zincblende InP, In antisite on the P site, charge +3, spin 1/2, about Cs symmetry, nucleus: P with 4 In at 2.49 to 2.57 Å, 4.51 Å from the atom with the most spin, mean of 2 alike; DD-PBE0 on HSE06 geometries (remark: this charge is never the stable one; the isotropic part lacks core polarization); isotropic hfcc a(³¹P) 30.6 MHz; dipolar ³¹P hyperfine coupling T (A∥ = A_iso + 2T) 17.2 MHz
zincblende GaP (F-43m, no. 216), pair made of a Mg-on-Ga substitution and a Mg-on-Ga substitution, charge -1, spin 1/2, about C2v symmetry, nucleus: P with 3 Ga at 2.33 to 2.35 Å and 1 Mg at 2.48 Å, 3.89 Å from the atom with the most spin, mean of 2 alike; r²SCAN on HSE06 geometries (remark: probably depends on the cell's size; the isotropic part lacks core polarization); isotropic hfcc a(³¹P) 52.6 MHz; dipolar ³¹P hyperfine coupling T (A∥ = A_iso + 2T) 31.9 MHz